Computed values

We ran ωB97M-V/SMD//B3LYP-D4 on Si–Si bond rupture on H₂O attack in aqueous medium (silicon represented by the cluster Si(SiH₃)F₂–SiH₃) (microsolvated with 1 extra H2O, in neat H2O, adduct-free direct route) (remark: this method missed its lab check) and found that its reactant-complex free energy at 25 °C, referenced to the free reactants is 17.2 kJ/mol, its TS Gibbs energy relative to the separated reactants at 25 °C (Si-O formation, Si-Si rupture, H transfer) is 107.1 kJ/mol and its free energy of the product complex with respect to the isolated reactants at 25 °C is -105.7 kJ/mol. We ran LC-ωPBE-D3(BJ)/SMD//B3LYP-D4 on the wet-etch step cleaving the Ge-H bond of GeH(SiH₃)₂-H (SiGe cluster model) with OH⁻ and N(CH₃)₄⁺ in water (3 more waters included explicitly, 1 mol dm⁻³ etchant with its components already associated, proceeds directly with no adduct) (remark: this method missed its lab check) and found that its reactant-complex free energy at 25 °C, referenced to the free reactants is 24.3 kJ/mol, its Gibbs energy with respect to the infinitely separated reactants of the intermediate with the bond cleaved and a new group attached to the centre at 25 °C is 117.2 kJ/mol, its G(TS2) − G(separated reactants) for H transfer at 25 °C is 118.2 kJ/mol and its free energy of the product complex with respect to the isolated reactants at 25 °C is 20.9 kJ/mol. When rupture of the Si-O bond of SiF₂-O in cyclic SiF₂O(SiH₂O)₃ by H₃PO₄ in water, SiF₂O(SiH₂O)₃ serving as a cluster model of SiO₂ (3 additional explicit water molecules, 1 M etchant, associative mechanism) is calculated with ωB97M-V/C-PCM//B3LYP-D4 (remark: this method missed its lab check), the reactant-complex free energy at 25 °C, referenced to the free reactants is 19.3 kJ/mol, the ΔG‡(TS1) vs. separated reactants (Si–O formation, 25 °C) is 25.3 kJ/mol, the Gibbs free energy of the first intermediate (adduct) relative to the separated reactants at 25 °C is 24.3 kJ/mol, the relative free energy at 25 °C of the adduct formed as the second intermediate, with the sum of the isolated reactants set to zero is 57.2 kJ/mol, the Gibbs free energy change from the isolated reactants to transition state 3 (silicon–oxygen bond scission) at 25 °C is 63.2 kJ/mol and the free energy of the product complex with respect to the isolated reactants at 25 °C is 44.5 kJ/mol. We ran ωB97M-V/C-PCM//B3LYP-D4 on the reaction of the F⁻ ion with SiH(SiH₃)(OH)-H (a cluster model of Si) in water that breaks the Si-H bond (3 additional explicit water molecules, 1 M etchant, associative mechanism) (remark: this method missed its lab check) and found that its reactant-complex free energy at 25 °C, referenced to the free reactants is 21.4 kJ/mol, its ΔG_IM relative to the sum of the isolated reactants (adduct intermediate, T = 25 °C) is 25.2 kJ/mol, its Gibbs free energy of TS2 (Si–H cleavage and 2 H transfers) relative to the separated reactants at 25 °C is 75.7 kJ/mol and its free energy of the product complex with respect to the isolated reactants at 25 °C is -51.8 kJ/mol. We ran ωB97M-V/C-PCM//B3LYP-D4 on the aqueous reaction of water with the TiO₂ model cluster TiF₃-OTi(OH)₃ that breaks the Ti–O bond (+3 explicit H2O, pure H2O, hydrolysis) (remark: this method missed its lab check; includes the metal's uptake of water; the metal may hold too few waters; forms with a further bridge, which can be much lower, were left out) and found that its reactant-complex free energy at 25 °C, referenced to the free reactants is -66.8 kJ/mol, its relative Gibbs free energy of the Ti–O cleavage TS at 25 °C (separated reactants = 0) is -13.6 kJ/mol and its free energy of the product complex with respect to the isolated reactants at 25 °C is -29.3 kJ/mol. We ran ωB97M-V/C-PCM//B3LYP-D4 on the aqueous cleavage of the Si-O bond of Si(CH3)2-O in the ring Si(CH3)2O(SiH2O) (a cluster model of a low-k organosilicate) by water (helped by H3PO4) (3 additional explicit water molecules, 1 M etchant, associative mechanism) (remark: this method missed its lab check) and found that its reactant-complex free energy at 25 °C, referenced to the free reactants is 31.3 kJ/mol, its ΔG_IM relative to the sum of the isolated reactants (adduct intermediate, T = 25 °C) is 43.6 kJ/mol and its relative Gibbs energy of TS2 at 25 °C (Si-O cleavage and 2 H transfers, separated reactants set to zero) is 56.2 kJ/mol. When the Ti(OSiH₃)₂(OH)-OSiH₃ + HF₂⁻ reaction in water (Ti–O bond breaking, Ti silicate cluster model) (explicit solvation by 3 further H2O, 1 mol dm⁻³ etchant, mechanism in which the metal first coordinates the new ligand) is calculated with ωB97M-V/SMD//B3LYP-D4 (remark: this method missed its lab check; includes the metal's uptake of water; the metal may hold too few waters; forms with a further bridge, which can be much lower, were left out), the reactant-complex free energy at 25 °C, referenced to the free reactants is 13.3 kJ/mol, the activation free energy ΔG‡ from the isolated reactants to TS1 at 25 °C (H transfer with formation of the Ti-F bond) is 20.4 kJ/mol, the Gibbs free energy of the first intermediate (bond intact, new non-water ligand on the metal) relative to the separated reactants at 25 °C is -24.6 kJ/mol, the G(TS2) − ΣG(isolated reactants) for the Ti–F bond-forming step at 25 °C is 7.5 kJ/mol, the ΔG of the second intermediate vs. separated reactants (bond intact, new ligand other than H2O on the metal, 25 °C) is -49.1 kJ/mol and the Gibbs free energy of TS3 (H transfer) relative to the separated reactants at 25 °C is -7.5 kJ/mol. When Al–O bond cleavage in AlF₂(H₂O)-OAl(OH)₂(H₂O) (a cluster model of Al₂O₃) by HCl in aqueous solution (3 additional explicit water molecules, 1 M preassociated etchant, incoming ligand binds to the metal first) is calculated with LC-ωPBE-D3(BJ)/SMD//B3LYP-D4 (remark: this method missed its lab check; includes the metal's uptake of water; the metal may hold too few waters; forms with a further bridge, which can be much lower, were left out), the reactant-complex free energy at 25 °C, referenced to the free reactants is -51.6 kJ/mol, the ΔG‡(TS1) vs. separated reactants (Al–Cl formation, 25 °C) is -25.2 kJ/mol, the free energy at 25 °C of the intermediate with the bond unbroken and a new non-aqua ligand on the metal centre, relative to the isolated reactants is -39.5 kJ/mol and the free energy of the product complex with respect to the isolated reactants at 25 °C is -29.1 kJ/mol. When the aqueous cleavage of the Si-Si bond of Si(SiH3)F2-SiH3 (a cluster model of silicon) by OH⁻ (6 further explicit waters, etchant at 1 mol/L, associative path) is calculated with r²SCAN-D4/SMD//B3LYP-D4 (remark: this method missed its lab check), the reactant-complex free energy at 25 °C, referenced to the free reactants is 23.5 kJ/mol, the Gibbs free energy of the first intermediate (adduct) relative to the separated reactants at 25 °C is -49.1 kJ/mol, the free energy of intermediate 2, with the bond cleaved and a new group on the centre, relative to the isolated reactants at 25 °C is -13.5 kJ/mol, the Gibbs free energy of TS3 (2 H transfers) relative to the separated reactants at 25 °C is -20.4 kJ/mol and the free energy of the product complex with respect to the isolated reactants at 25 °C is -157.1 kJ/mol. When HF attack on a Ge(OH)₃-OSiH₃ cluster representing oxidized SiGe with Ge–O bond rupture in aqueous medium (4 additional explicit water molecules, 1 M etchant, associative mechanism) is calculated with r²SCAN-D4/SMD//B3LYP-D4 (remark: this method missed its lab check), the reactant-complex free energy at 25 °C, referenced to the free reactants is 17.9 kJ/mol, the ΔG‡(TS1) vs. separated reactants (Ge–F formation, 25 °C) is 29.1 kJ/mol, the Gibbs free energy of the first intermediate (adduct) relative to the separated reactants at 25 °C is 8.0 kJ/mol, the G(TS2) − G(separated reactants) for H transfer at 25 °C is 12.4 kJ/mol, the relative free energy at 25 °C of the adduct formed as the second intermediate, with the sum of the isolated reactants set to zero is 15.5 kJ/mol and the Gibbs free energy change from the isolated reactants to transition state 3 (germanium–oxygen bond scission) at 25 °C is 27.9 kJ/mol. We ran r²SCAN-D4/SMD//B3LYP-D4 on the aqueous F⁻ etching step breaking the Si-O bond of Si(OH)₃-OSi(CH₃)₃ (silylated oxide or low-k film cluster model) (3 additional explicit water molecules, 1 M etchant, associative mechanism) (remark: this method missed its lab check) and found that its reactant-complex free energy at 25 °C, referenced to the free reactants is 2.6 kJ/mol, its ΔG‡(TS1) vs. separated reactants (Si–F formation, 25 °C) is 47.9 kJ/mol, its ΔG_IM relative to the sum of the isolated reactants (adduct intermediate, T = 25 °C) is 33.6 kJ/mol, its relative free energy of TS2 at 25 °C (Si-O cleavage, separated reactants taken as zero) is 63.7 kJ/mol and its free energy of the product complex with respect to the isolated reactants at 25 °C is 27.6 kJ/mol. We ran PBE0-D3(BJ)/SMD//B3LYP-D4 on the aqueous cleavage of the Si-N bond of SiF3-NHSiH3 (a cluster model of silicon nitride) by H3PO4 with H3O⁺ (3 further explicit waters, etchant at 1 mol/L, its parts already together, associative path) (remark: this method missed its lab check) and found that its reactant-complex free energy at 25 °C, referenced to the free reactants is 38.5 kJ/mol, its Gibbs free energy of the first intermediate (adduct) relative to the separated reactants at 25 °C is 25.2 kJ/mol, its G(TS2) − G(separated reactants) for H transfer at 25 °C is 35.2 kJ/mol, its relative free energy at 25 °C of the adduct formed as the second intermediate, with the sum of the isolated reactants set to zero is -5.4 kJ/mol, its TS3 free energy relative to the reactants at infinite separation (Si-O bond-forming step with H transfer, T = 25 °C) is 9.2 kJ/mol and its ΔG(separated reactants → adduct IM3) at 25 °C is -24.7 kJ/mol. We ran PBE0-D3(BJ)/SMD//B3LYP-D4 on HF₂⁻-mediated Ga–N bond scission in the GaN model cluster Ga(NH₂)₂(NH₃)-NHGa(NH₂)₂(NH₃) in water (explicit solvation by 3 further H2O, 1 mol dm⁻³ etchant, mechanism in which the metal first coordinates the new ligand) (remark: this method missed its lab check; includes the metal's uptake of water; the metal may hold too few waters; forms with a further bridge, which can be much lower, were left out) and found that its reactant-complex free energy at 25 °C, referenced to the free reactants is -100.6 kJ/mol, its ΔG‡(TS1) vs. separated reactants (Ga–F formation, 25 °C) is -57.5 kJ/mol, its free energy at 25 °C of the intermediate with the bond unbroken and a new non-aqua ligand on the metal centre, relative to the isolated reactants is -76.4 kJ/mol, its relative free energy of TS2 at 25 °C (Ga-N cleavage, separated reactants taken as zero) is -48.2 kJ/mol and its free energy of the product complex with respect to the isolated reactants at 25 °C is -86.0 kJ/mol. We ran DLPNO-CCSD(T)/CBS//B3LYP-D4 plus ωB97M-V/SMD solvation on Si–N bond cleavage in SiF₃-N(CH₃)₂ (a cluster model of SiCN) by HF in aqueous solution (3 additional explicit water molecules, 1 M etchant, associative mechanism) (remark: this method missed its lab check) and found that its reactant-complex free energy at 25 °C, referenced to the free reactants is 33.1 kJ/mol, its activation free energy ΔG‡ from the isolated reactants to TS1 at 25 °C (H transfer with formation of the Si-F bond) is 55.0 kJ/mol, its Gibbs free energy of the first intermediate (adduct) relative to the separated reactants at 25 °C is 24.5 kJ/mol, its relative free energy at 25 °C of the adduct formed as the second intermediate, with the sum of the isolated reactants set to zero is -68.5 kJ/mol, its G(TS3, Si-O forming) − G(separated reactants) at 25 °C is -53.7 kJ/mol and its ΔG(separated reactants → adduct IM3) at 25 °C is -81.0 kJ/mol. When the aqueous oxidation of the Ge-Ge bond of GeH2-Ge on an edge of a ten-atom cage cut from germanium and capped with H, as on a (100) face (a cluster model of germanium) by H2O2 (3 additional explicit water molecules, 1 M etchant, single-step oxidation) is calculated with ωB97M-V/C-PCM//B3LYP-D4 (remark: this method missed its lab check), the reactant-complex free energy at 25 °C, referenced to the free reactants is 40.7 kJ/mol and the free energy of the product complex with respect to the isolated reactants at 25 °C is -292.6 kJ/mol. We ran LC-ωPBE-D3(BJ)/SMD//B3LYP-D4 on the aqueous cleavage of the Si-Ge bond of Si(OH)-Ge at a corner of a ten-atom cage cut from silicon and capped with H, as on a (111) face, with Si elsewhere (a cluster model of SiGe) by HF (3 additional explicit water molecules, 1 M etchant, associative mechanism) (remark: this method missed its lab check) and found that its reactant-complex free energy at 25 °C, referenced to the free reactants is 17.0 kJ/mol, its ΔG‡(TS1) relative to separated reactants (Si–F formation + 2 H transfers, 25 °C) is 64.3 kJ/mol, its Gibbs free energy of the first intermediate (adduct) relative to the separated reactants at 25 °C is 63.3 kJ/mol, its free energy of intermediate 2, with the bond cleaved and a new group on the centre, relative to the isolated reactants at 25 °C is 76.1 kJ/mol and its free energy of the product complex with respect to the isolated reactants at 25 °C is -43.8 kJ/mol. When the aqueous cleavage of the Si-H bond of SiF3-H by acid hydrolysis with H3O⁺ (3 further explicit waters, etchant at 1 mol/L, associative path) is calculated with ωB97M-V/C-PCM//B3LYP-D4 (remark: this method missed its lab check; probably too high, as the hydronium must stay beside the bond), the reactant-complex free energy at 25 °C, referenced to the free reactants is 40.7 kJ/mol, the Gibbs energy of the first transition state relative to the separated reactants (2 Si-O bonds form and H transfer, 25 °C) is 107.2 kJ/mol, the ΔG_IM relative to the sum of the isolated reactants (adduct intermediate, T = 25 °C) is 80.1 kJ/mol, the Gibbs free energy of TS2 (Si–H bond cleavage with H transfer) relative to the separated reactants at 25 °C is 117.1 kJ/mol and the free energy of the product complex with respect to the isolated reactants at 25 °C is -34.3 kJ/mol. When the aqueous cleavage of the Si-H bond of Si(OSiH3)(SiH3)2-H (a cluster model of silicon's native oxide) by HF with H3O⁺ (3 additional explicit water molecules, 1 M preassociated etchant, associative pathway) is calculated with LC-ωPBE-D3(BJ)/SMD//B3LYP-D4 (remark: this method missed its lab check), the reactant-complex free energy at 25 °C, referenced to the free reactants is 31.0 kJ/mol, the ΔG‡(TS1) relative to separated reactants (Si–F formation + 2 H transfers, 25 °C) is 57.4 kJ/mol, the Gibbs free energy of the first intermediate (adduct) relative to the separated reactants at 25 °C is 51.0 kJ/mol, the G(TS2) − G(separated reactants) for H transfer at 25 °C is 56.9 kJ/mol, the relative free energy at 25 °C of the adduct formed as the second intermediate, with the sum of the isolated reactants set to zero is 56.3 kJ/mol and the ΔG_rel(TS3) vs. separated reactants, Si-H dissociation plus H transfer, 25 °C is 89.9 kJ/mol. We ran ωB97M-V/SMD//B3LYP-D4 on the aqueous oxidation of the Si-H bond of Si(OSiH3)2(SiH3)-H (a cluster model of silicon's native oxide) by H2O2 with F⁻ (3 additional explicit water molecules, 1 M preassociated etchant, stepwise oxidation) (remark: this method missed its lab check) and found that its reactant-complex free energy at 25 °C, referenced to the free reactants is 33.8 kJ/mol, its activation free energy ΔG‡ from the isolated reactants to TS1 at 25 °C (H transfer with formation of the Si-O bond) is 48.2 kJ/mol, its ΔG_IM relative to the sum of the isolated reactants (adduct intermediate, T = 25 °C) is 42.1 kJ/mol, its Gibbs free energy of TS2 (H–O formation, Si–H and O–O cleavage, H transfer) relative to the separated reactants at 25 °C is 89.2 kJ/mol and its free energy of the product complex with respect to the isolated reactants at 25 °C is -435.5 kJ/mol. We ran LC-ωPBE-D3(BJ)/SMD//B3LYP-D4 on the aqueous cleavage of the Ti-O bond of Ti(OH)F2-OTi(OH)3 (a cluster model of TiO2) by F⁻ (3 further explicit waters, etchant at 1 mol/L, a path on which the metal first binds the new group) (remark: this method missed its lab check; includes the metal's uptake of water; the metal may hold too few waters; forms with a further bridge, which can be much lower, were left out) and found that its reactant-complex free energy at 25 °C, referenced to the free reactants is -11.5 kJ/mol, its activation free energy ΔG‡ from the isolated reactants to TS1 at 25 °C (H transfer with formation of the Ti-F bond) is 10.9 kJ/mol, its Gibbs free energy of the first intermediate (bond intact, new non-water ligand on the metal) relative to the separated reactants at 25 °C is -37.8 kJ/mol, its G(TS2) − G(separated reactants) for H transfer at 25 °C is 0.0 kJ/mol, its ΔG of the second intermediate vs. separated reactants (bond intact, new ligand other than H2O on the metal, 25 °C) is -29.6 kJ/mol and its free energy of the product complex with respect to the isolated reactants at 25 °C is -10.9 kJ/mol. When the aqueous oxidation of the Ge-Ge bond of Ge(GeH3)(OH)2-GeH3 (a cluster model of germanium) by Br2 (3 further explicit waters, etchant at 1 mol/L, one-step oxidation) is calculated with LC-ωPBE-D3(BJ)/SMD//B3LYP-D4 (remark: this method missed its lab check), the reactant-complex free energy at 25 °C, referenced to the free reactants is 27.0 kJ/mol, the Gibbs energy barrier ΔG‡ from separated reactants, Ge-Ge and Br-Br rupture with 2 Ge-Br bonds formed, 25 °C is 95.2 kJ/mol and the free energy of the product complex with respect to the isolated reactants at 25 °C is -232.5 kJ/mol. We ran ωB97M-V/C-PCM//B3LYP-D4 on Ge–O bond cleavage in Ge(OH)₃-OGe(OH)₃ (a cluster model of GeO₂) by F⁻ in aqueous solution (6 additional explicit water molecules, 1 M etchant, associative mechanism) (remark: this method missed its lab check) and found that its reactant-complex free energy at 25 °C, referenced to the free reactants is -10.9 kJ/mol, its ΔG‡(TS1) vs. separated reactants (Ge–F formation, 25 °C) is 2.2 kJ/mol, its ΔG_IM relative to the sum of the isolated reactants (adduct intermediate, T = 25 °C) is -30.9 kJ/mol, its relative free energy of TS2 at 25 °C (Ge-O cleavage, separated reactants taken as zero) is 24.8 kJ/mol and its free energy of the product complex with respect to the isolated reactants at 25 °C is -8.3 kJ/mol. We ran PBE0-D3(BJ)/SMD//B3LYP-D4 on the aqueous cleavage of the Si-C bond of Si(OH)2F-CH2SiH3 (a cluster model of SiC or SiCO) by water (helped by ethylenediamine) (3 additional explicit water molecules, 1 M etchant, associative mechanism) (remark: this method missed its lab check) and found that its reactant-complex free energy at 25 °C, referenced to the free reactants is -6.7 kJ/mol, its ΔG‡(TS1) relative to separated reactants (Si–O formation + 2 H transfers, 25 °C) is 36.6 kJ/mol, its ΔG_IM relative to the sum of the isolated reactants (adduct intermediate, T = 25 °C) is 29.9 kJ/mol, its G_rel of TS2 (Si–C scission + 2 H transfers, 25 °C, zero at isolated reactants) is 112.6 kJ/mol and its free energy of the product complex with respect to the isolated reactants at 25 °C is -82.8 kJ/mol. We ran PBE0-D3(BJ)/SMD//B3LYP-D4 on HF-mediated Si–N bond cleavage in the Si(OH)₃-NHSiH₃ cluster model of SiN_x in water (4 additional explicit water molecules, 1 M etchant, associative mechanism) (remark: this method missed its lab check) and found that its reactant-complex free energy at 25 °C, referenced to the free reactants is 15.9 kJ/mol, its ΔG‡(TS1) vs. separated reactants (Si–F formation, 25 °C) is 55.2 kJ/mol, its ΔG_IM relative to the sum of the isolated reactants (adduct intermediate, T = 25 °C) is -3.5 kJ/mol, its relative free energy of TS2 at 25 °C (Si-N cleavage, separated reactants taken as zero) is 8.9 kJ/mol and its free energy of the product complex with respect to the isolated reactants at 25 °C is -35.1 kJ/mol. When the aqueous cleavage of the Si-Ge bond of SiH2-Ge on an edge of a ten-atom cage cut from silicon and capped with H, as on a (100) face, with Si elsewhere (a cluster model of SiGe) by F⁻ (3 additional explicit water molecules, 1 M etchant, associative mechanism) is calculated with ωB97M-V/SMD//B3LYP-D4 (remark: this method missed its lab check), the reactant-complex free energy at 25 °C, referenced to the free reactants is 30.4 kJ/mol, the ΔG‡(TS1) vs. separated reactants (Si–F formation, 25 °C) is 52.7 kJ/mol, the Gibbs free energy of the first intermediate (adduct) relative to the separated reactants at 25 °C is 38.6 kJ/mol, the free energy of intermediate 2, with the bond cleaved and a new group on the centre, relative to the isolated reactants at 25 °C is 43.3 kJ/mol, the TS3 free energy relative to the reactants at infinite separation (Si-O bond-forming step with H transfer, T = 25 °C) is 85.3 kJ/mol and the free energy of the product complex with respect to the isolated reactants at 25 °C is -3.2 kJ/mol. When water attack on the SiN_x model cluster Si(OH)₃-NHSiH₃ in the aqueous phase with rupture of the Si–N bond (without additional explicit water molecules, etchant 1 mol L⁻¹, direct path (no adduct)) is calculated with r²SCAN-D4/SMD//B3LYP-D4 (remark: this method missed its lab check), the reactant-complex free energy at 25 °C, referenced to the free reactants is 5.9 kJ/mol, the free-energy barrier from the separated reactants for Si–O bond formation and Si–N bond cleavage at 25 °C is 121.1 kJ/mol and the free energy of the product complex with respect to the isolated reactants at 25 °C is -26.9 kJ/mol. We ran LC-ωPBE-D3(BJ)/SMD//B3LYP-D4 on the aqueous oxidation of the Si-H bond of SiH(SiH3)F-H (a cluster model of silicon) by peracetic acid (3 further explicit waters, etchant at 1 mol/L, multistep oxidation) (remark: this method missed its lab check) and found that its reactant-complex free energy at 25 °C, referenced to the free reactants is 22.5 kJ/mol, its activation free energy ΔG‡ from the isolated reactants to TS1 at 25 °C (H transfer with formation of the Si-O bond) is 36.7 kJ/mol, its ΔG_IM relative to the sum of the isolated reactants (adduct intermediate, T = 25 °C) is 36.2 kJ/mol, its Gibbs free energy of TS2 (H–O formation, Si–H and O–O cleavage, H transfer) relative to the separated reactants at 25 °C is 100.1 kJ/mol and its free energy of the product complex with respect to the isolated reactants at 25 °C is -425.2 kJ/mol. When silicon–carbon bond cleavage by HF under aqueous conditions for SiC or SiCO modeled as the cluster Si(OH)₃-CH₂Si(OH)₃ (3 additional explicit water molecules, 1 M etchant, associative mechanism) is calculated with ωB97M-V/C-PCM//B3LYP-D4 (remark: this method missed its lab check), the reactant-complex free energy at 25 °C, referenced to the free reactants is 30.7 kJ/mol, the activation free energy ΔG‡ from the isolated reactants to TS1 at 25 °C (H transfer with formation of the Si-F bond) is 80.0 kJ/mol, the ΔG_IM relative to the sum of the isolated reactants (adduct intermediate, T = 25 °C) is 67.7 kJ/mol, the G_rel of TS2 (Si–C scission + 3 H transfers, 25 °C, zero at isolated reactants) is 149.6 kJ/mol and the free energy of the product complex with respect to the isolated reactants at 25 °C is -92.0 kJ/mol. We ran ωB97M-V/SMD//B3LYP-D4 on Si–Si bond rupture on H₂O attack in aqueous medium (silicon represented by the cluster SiF₃–SiH₂OH) (3 additional explicit water molecules, pure water, associative mechanism) (remark: this method missed its lab check) and found that its reactant-complex free energy at 25 °C, referenced to the free reactants is 13.5 kJ/mol, its activation free energy ΔG‡ from the isolated reactants to TS1 at 25 °C (H transfer with formation of the Si-O bond) is 35.7 kJ/mol, its Gibbs free energy of the first intermediate (adduct) relative to the separated reactants at 25 °C is 8.3 kJ/mol, its relative Gibbs energy of TS2 (Si-Si cleavage, 25 °C, separated reactants = 0) is 83.5 kJ/mol, its free energy of intermediate 2, with the bond cleaved and a new group on the centre, relative to the isolated reactants at 25 °C is 62.5 kJ/mol and its Gibbs free energy of TS3 (2 H transfers) relative to the separated reactants at 25 °C is 82.4 kJ/mol. When the edge-site Si(OH)F-Si bond of a Si10 cluster model of H-terminated Si(100), oxidized in water by a H₂O₂ + HF mixture (3 additional explicit water molecules, 1 M preassociated etchant, stepwise oxidation) is calculated with ωB97M-V/C-PCM//B3LYP-D4 (remark: this method missed its lab check), the reactant-complex free energy at 25 °C, referenced to the free reactants is 32.6 kJ/mol, the activation free energy ΔG‡ from the isolated reactants to TS1 at 25 °C (H transfer with formation of the Si-O bond) is 59.9 kJ/mol, the ΔG_IM relative to the sum of the isolated reactants (adduct intermediate, T = 25 °C) is 50.4 kJ/mol, the Gibbs free energy of TS2 (Si–O formation, Si–Si and O–O cleavage, H transfer) relative to the separated reactants at 25 °C is 72.1 kJ/mol and the free energy of the product complex with respect to the isolated reactants at 25 °C is -505.4 kJ/mol. When the aqueous cleavage of the Si-Si bond of Si(SiH3)2F-SiH3 (a cluster model of silicon) by HF with H3O⁺ (3 further explicit waters, etchant at 1 mol/L, its parts already together, associative path) is calculated with PBE0-D3(BJ)/SMD//B3LYP-D4 (remark: this method missed its lab check), the reactant-complex free energy at 25 °C, referenced to the free reactants is 30.6 kJ/mol, the ΔG_IM relative to the sum of the isolated reactants (adduct intermediate, T = 25 °C) is 65.3 kJ/mol, the ΔG‡ of TS2 for Si–Si scission with 3 H transfers at 25 °C, measured from the separated reactants is 137.1 kJ/mol and the free energy of the product complex with respect to the isolated reactants at 25 °C is -47.0 kJ/mol. When HF₂⁻ etching of the B–N bond of B(NH₂)₂–NHB(NH₂)₂ in water, a cluster representation of boron nitride (3 additional explicit water molecules, 1 M etchant, associative mechanism) is calculated with r²SCAN-D4/SMD//B3LYP-D4 (remark: this method missed its lab check), the reactant-complex free energy at 25 °C, referenced to the free reactants is 22.2 kJ/mol, the ΔG‡(TS1) vs. separated reactants (B–F formation, 25 °C) is 52.7 kJ/mol, the Gibbs free energy of the first intermediate (adduct) relative to the separated reactants at 25 °C is -3.0 kJ/mol, the relative free energy at 25 °C of the adduct formed as the second intermediate, with the sum of the isolated reactants set to zero is 42.4 kJ/mol, the ΔG(separated reactants → adduct IM3) at 25 °C is 23.5 kJ/mol and the ΔG‡ of TS4 (B–N bond scission) measured from the separated reactants at 25 °C is 39.5 kJ/mol.